Within PBEsol on HSE06 geometries, a nearest-neighbor O_{N}–Mg_{Si} pair in beta-silicon nitride [P6_3/m, No. 176] (charge 0, spin 1/2, on the N site with 3 Si at a mean 1.74 Å, about C1 symmetry, nucleus: N with 3 Si at 1.74 to 1.76 Å, 2.79 Å from the atom with the most spin) is found to have an isotropic hyperfine parameter A_iso of ¹⁴N of 4.96 MHz, a nitrogen-14 anisotropic hyperfine parameter (A∥ − a)/2 of 4.70 MHz, a ¹⁴N nuclear quadrupole coupling constant of -1.40 MHz and an atomic spin population (Voronoi partitioning) of 0.089 electrons. A N_{i} center in 2H-aluminum nitride (charge +2, spin 1/2, about C1 symmetry, nucleus: N with 4 Al at 1.82 to 1.91 Å, 3.64 Å from the atom with the most spin) was studied in DFT-HSE06, where its isotropic hyperfine parameter A_iso of ¹⁴N equals 5.06 MHz, its nitrogen-14 anisotropic hyperfine parameter (A∥ − a)/2 equals 1.53 MHz, its ¹⁴N nuclear quadrupole coupling constant equals -0.45 MHz, its electric field gradient asymmetry parameter equals 0.53, its atomic spin population (Voronoi partitioning) equals 0.026 electrons and its l = 0 projected spin population in the atom's PAW sphere equals 0.002 electrons.